DFT results

Q: What does r2SCAN meta-GGA give for the (010) surface of SrPt₂S₄ (P2₁/m) (a half layer of PtS₂ termination above SrPtS₂)?
A: The work function Φ is 5.3 eV.

Q: What does r2SCAN+rVV10 give for the (40-1) surface of Nb2PdSe6 (C2/m) (ending in Se over Se, Nb, Se and Pd)?
A: The surface energy σ is 0.3 J m⁻².

Task: estimate the r2SCAN+rVV10 with HSE06 band edges result for Cd on Zn's site in MgCd2ZnTe4 (I-4) (in the growth that favours it most).
Answer: formation energy E_f of the defect with charge 0 for a Fermi level at the top of the valence band 0.01 eV

Task: estimate the HSE06 hybrid DFT result for the copper self-interstitial in CuScS₂ (P3m1).
Answer: (+1/0) defect level above the top of the valence band 1.86 eV and (+1/0) defect level below the bottom of the conduction band 0.04 eV